At the LAK on r2SCAN geometries level, a Ga atom (bonded to 4 O; 3.60 Å from the defect) at interstitial H (charge -1; as H on metal; nearest metals Ga at 1.6 Å, Ga at 2.5 Å, Ga at 3.0 Å, Ga at 3.2 Å and Ga at 3.3 Å) in amorphous form of Ga2O3 (remark: such values missed their lab check; a learned potential made the glass; usually not the lowest form at this charge; includes a lasting rearrangement of the glass) shows a C_Q(⁷¹Ga) of 9.1 MHz.
At the r²SCAN level, a Ga atom (bonded to 6 O at 1.92 to 2.27 Å) in Ga-Zn-O in the amorphous phase (Ga:Zn at. ratio 1:1) (defect-free, quenched sample 7) (remark: such values missed their lab check; a learned potential made the glass) shows a C_Q(⁷¹Ga) of 13.6 MHz and a quadrupolar asymmetry parameter ηQ of 0.75.
According to LAK on r2SCAN geometries, a Ga atom (bonded to 4 O; 2.54 Å from the defect) at interstitial H (charge -1; as a hydroxyl; nearest metals Ga at 2.3 Å, Zn at 2.4 Å, Ga at 2.5 Å, Ga at 2.5 Å and Zn at 2.7 Å) in Ga-Zn-O in the amorphous phase (Ga:Zn at. ratio 2:1) (remark: such values missed their lab check; a learned potential made the glass; metals trap two of the electrons; includes a lasting rearrangement of the glass) has a C_Q(⁷¹Ga) of 13.3 MHz.
At the HSE06 on r2SCAN geometries level, a Ga atom (bonded to 4 O; 3.23 Å from the defect) at interstitial H (charge -1; as a hydroxyl; nearest metals Ga at 2.3 Å, Ga at 2.7 Å, Ga at 2.7 Å, Ga at 2.7 Å and In at 2.8 Å) in In-Ga-O in the amorphous phase (In:Ga at. ratio 1:5) (remark: such values missed their lab check; a learned potential made the glass; metals trap two of the electrons, and in HSE06 such forms are almost never as stable as charge +1; includes a lasting rearrangement of the glass) shows a C_Q(⁷¹Ga) of 14.6 MHz.
According to LAK on r2SCAN geometries, a Ga atom (bonded to 4 O; 3.08 Å from the defect) at an O vacancy (charge +2; the missing O was bonded to 1 Ga and 3 Zn; nearest metals Zn at 2.3 Å, Zn at 2.4 Å, Zn at 2.5 Å, Ga at 3.1 Å and Zn at 3.4 Å) in Ga-Zn-O in the amorphous phase (Ga:Zn at. ratio 1:5) (remark: such values missed their lab check; a learned potential made the glass; includes a lasting rearrangement of the glass) has a C_Q(⁷¹Ga) of 23.5 MHz.
At the LAK on r2SCAN geometries level, a Ga atom (with a share of the trapped electrons; neighbours O at 1.90, 1.94 and 1.96 Å; nearest metal In at 2.65 Å; 4.07 Å from the defect) at interstitial H (charge -1; as a hydroxyl; nearest metals Ga at 2.3 Å, Ga at 2.4 Å, In at 2.7 Å, In at 2.8 Å and In at 3.0 Å) in amorphous In-Ga-Zn oxide (In:Ga:Zn = 2:3:1) (remark: such values missed their lab check; a learned potential made the glass; metals trap two of the electrons, and in HSE06 such forms are almost never as stable as charge +1; includes a lasting rearrangement of the glass) shows a C_Q(⁷¹Ga) of -33.0 MHz and a quadrupolar asymmetry parameter ηQ of 0.56.
At the HSE06 on r2SCAN geometries level, a Ga atom (bonded to 5 O; 3.95 Å from the defect) at interstitial H (charge +1; as a hydroxyl; nearest metals Ga at 2.4 Å, Ga at 2.4 Å, Ga at 2.6 Å, Zn at 2.7 Å and Zn at 3.1 Å) in Ga-Zn-O in the amorphous phase (Ga:Zn at. ratio 5:1) (remark: such values missed their lab check; a learned potential made the glass) shows a C_Q(⁷¹Ga) of 17.8 MHz.
At the HSE06 on r2SCAN geometries level, a Ga atom (bonded to 4 O; to 5 O without the defect; 2.52 Å from the defect) at an O vacancy (charge 0; the missing O was bonded to 1 In and 2 Ga; nearest metals In at 1.5 Å, Ga at 1.8 Å, Ga at 2.5 Å, Ga at 3.0 Å and Ga at 3.6 Å) in amorphous In-Ga oxide (In:Ga = 1:1) (remark: such values missed their lab check; a learned potential made the glass) shows a C_Q(⁷¹Ga) of -32.2 MHz.